1. 180° wall with an (010) wall plane in the polar o-phase (Pca2_1) of ZrO2, with the tetragonal pattern reversed and the polar layers in register, which is locally Pbca: HSE06 on r2SCAN+rVV10 geometries (remark: not checked against measurements) E_DW -3.7 mJ/m²
2. a-In-Zn-O (cation ratio In:Zn = 2:1), O atom (bonded to 3 In and 1 Zn; 3.61 Å from the defect) at an O vacancy (charge 0; the missing O was bonded to 3 In; nearest metals In at 1.3 Å, In at 1.7 Å, In at 3.4 Å, Zn at 3.5 Å and In at 3.5 Å): LAK on r2SCAN geometries (remark: such values missed their lab check; a learned potential made the glass; the structure isn't a minimum in HSE06; it may ionize in a larger cell; includes a lasting rearrangement of the glass) ¹⁷O quadrupolar coupling constant C_Q -2.27 MHz
3. the gas-phase protolysis Al(C2H5)I2 + HI → AlI3 + C2H6: PBE0-D3(BJ)//ωB97X-D3(BJ) (remark: the same calculation in ωB97M-V missed its lab check on activation energies) Δ‡H at 298 K (singlet PES, referenced to separated reactants) -1.5 kJ/mol
4. amorphous InGaZnO4 with 6.9 OH per nm², reaction O-ZnMe* + H2O → O-Zn(OH)* + CH4 (co-reactant's ligand exchange; following O-H* + ZnMe2 → O-ZnMe* + CH4; the grafted Zn is bonded to two O of the surface), 1.16 nm² cell: rev-vdW-DF2//r2SCAN+rVV10 (remark: not checked against measurements; one patch of a glass that a learned potential made) pre-reaction adsorption energy (negative = energetically favorable) -0.86 eV, energy of the separated products relative to the separated reactants -0.14 eV, ΔE from infinitely separated reactants to infinitely separated products for the best of the sites tested -0.71 eV, reaction energy ΔE_r before product desorption, referenced to the separated reactants -0.35 eV, desorption energy E_des of the gaseous product 0.20 eV